Simulation summary

Calculations on an ordered monolayer of the carboxylic acid C5H10O2 (R-COOH → RCOO* + H*, R = butyl, H* on a surface anion) on bare rutile GeO2(110) (4.2 molecules per nm², 3 per cell) with optB88-vdW on rev-vdW-DF2 geometries (remark: not checked against measurements; sensitive to the slab's thickness; protons moved, so the layer isn't quite the equation's product) yield a reaction energy per molecule (from the uncoated surface and the gas, negative if favourable) of -2.25 eV.

Calculations on an ordered monolayer of the thiol C11H22S (R-SH → RS* + H*, R = undec-10-enyl, H* on a surface anion) on bare wurtzite ZnO(10-10) (molecular coverage 3.98 nm⁻², 2 per periodic cell) with rev-vdW-DF2 (remark: not checked against measurements) yield a reaction energy per molecule (from the uncoated surface and the gas, negative if favourable) of -2.63 eV and a reaction energy per area (from the uncoated surface and the gas, negative if favourable) of -10.5 eV/nm².

Calculations on an ordered monolayer of the phosphonic acid C12H24F3O3P (R-PO(OH)2 → RPO3H* + ½ H2, R = 12,12,12-trifluorododecyl) on Ni(111) (clean surface) (molecular coverage 3.85 nm⁻², 1 per periodic cell) with BEEF-vdW on rev-vdW-DF2 geometries (remark: not checked against measurements) yield a reaction energy per molecule (from the uncoated surface and the gas, negative if favourable) of -1.46 eV and a work function of the uncoated surface of 5.28 eV.

With optB88-vdW on rev-vdW-DF2 geometries, we obtain for an ordered monolayer of the thiol C18H38S (R-SH → RS* + ½ H2, R = octadecyl) on bare (100) surface of ZrN (molecular coverage 3.82 nm⁻², 2 per periodic cell) (remark: not checked against measurements) a reaction energy per molecule (from the uncoated surface and the gas, negative if favourable) of -4.14 eV.

With BEEF-vdW on rev-vdW-DF2 geometries, we obtain for an ordered monolayer of the amine C4H11N (R-NH2 → RNH2*, R = butyl) on pristine (1-102) face of the α polymorph of Al2O3 (molecular coverage 2.74 nm⁻², 2 per periodic cell) (remark: not checked against measurements) a reaction energy per molecule (from the uncoated surface and the gas, negative if favourable) of -1.60 eV.

Calculations on an ordered monolayer of the alkene C20H40 (Si-H* + R-CH=CH2 → Si-CH2CH2R*, R = octadecyl) on H/Si(110) (1 ML, on-top sites) (molecular coverage 4.79 nm⁻², 2 per periodic cell) with rev-vdW-DF2 (remark: not checked against measurements) yield a reaction energy per molecule (from the uncoated surface and the gas, negative if favourable) of -2.81 eV and a reaction energy per area (from the uncoated surface and the gas, negative if favourable) of -13.5 eV/nm².

With optB88-vdW on rev-vdW-DF2 geometries, we obtain for an ordered monolayer of the aminosilane C15H36N2Si (O-H* + R-SiMe2(NMe2) → O-SiMe2R* + HNMe2, R = 11-aminoundecyl) on α-quartz SiO2(0001) surface with a geminal silanol density of 9.7 nm⁻² (molecular coverage 2.44 nm⁻², 2 per periodic cell) (remark: not checked against measurements) a reaction energy per molecule (from the uncoated surface and the gas, negative if favourable) of -1.69 eV.

With BEEF-vdW on rev-vdW-DF2 geometries, we obtain for an ordered monolayer of the carboxylic acid C9H18O2 (R-COOH → RCOO* + H*, R = octyl, H* on a surface anion) on adsorbate-free rutile-type SnO2(110) (molecular coverage 4.66 nm⁻², 2 per periodic cell) (remark: not checked against measurements; sensitive to the slab's thickness; not every molecule is bonded to the surface; protons moved, so the layer isn't quite the equation's product) a reaction energy per molecule (from the uncoated surface and the gas, negative if favourable) of -1.96 eV.